| Crystal | Space group | System | Method | Result |
|---|---|---|---|---|
| rhombohedral Sc₂InAl₂N₅ | R3̄m | [0001] axis strained uniaxially by +2% | LDA | calculated smallest direct gap 2.060 eV |
| BeHfSi | P63/mmc | - | HSE06+D3(BJ) | calculated band gap 0.00 eV |
| orthorhombic Na₄AgF₃Br₂ | Immm | [010] axis strained uniaxially by -1% | PBEsol | lattice constant a 3.598 Å; lattice constant b 5.414 Å; lattice constant c 18.61 Å; density 3.816 g/cm³; mean distance to the nearest neighbour 2.450 Å; shortest distance from Br to its first shell of neighbours 2.742 Å |
| hexagonal LaY | P6₃/mmc | 4 GPa | LDA | density of states within about 0.2 eV of the Fermi level 1.229 states/eV per atom; enthalpy relative to the P-6m2 structure -5.76 meV/atom |
| orthorhombic BaBi₂ | Cmcm | - | PBEsol | density of states within about 0.2 eV of the Fermi level 0.400 states/eV per atom |
| HfZrO4 | R-3m | on the lattice of HfTiO4 | r²SCAN | hole mass (harmonic mean over directions) 0.695 m_e |
| orthorhombic MoFeIr₂B₂ | Pmn2₁ | under biaxial strain of -1% in the (010) plane | PBEsol | lattice constant a 3.302 Å; lattice constant b 6.171 Å; lattice constant c 6.592 Å; density 13.79 g/cm³; mean distance to the nearest neighbour 2.220 Å; shortest distance from Ir to its first shell of neighbours 2.113 Å |
| K2Au2GeSe4 | Fddd | - | PBE | bulk modulus 15 GPa |